Within GAM, AgIn6Sn (P4/mmm, no. 123) (remark: doubtful) is found to have a density of states N(E) averaged over approximately EF ± 0.2 eV of 0.474 states/eV per atom.
cadmium(II) oxide (CdO) (Fm-3m, no. 225) (-3% [001] uniaxial strain) was studied in DFT-r2SCAN, where its density of states N(E) averaged over approximately EF ± 0.2 eV equals 0.030 states/eV per atom, its strain energy equals 5.901 meV atom⁻¹ and its longitudinal stress in uniaxial tension (+) or compression (−) equals -4.995 GPa.
Ni2Co7 (Immm, no. 71) (+2% biaxial strain parallel to (100), zero out-of-plane strain) was studied in DFT-r2SCAN, where its density of states N(E) averaged over approximately EF ± 0.2 eV equals 0.828 states/eV per atom, its spin polarization near the Fermi level equals -67.40 %, its maximum spin magnetic moment on a single atom equals 2.013 Bohr magnetons, its strain energy equals 13.10 meV atom⁻¹ and its mean biaxial stress (tension positive) equals 9.228 GPa.
Al4Se3S2 (C2/m, no. 12) (lattice parameters set to In4Se3S2 values) was studied in DFT (LDA), where its density of states N(E) averaged over approximately EF ± 0.2 eV equals 0.288 states/eV per atom.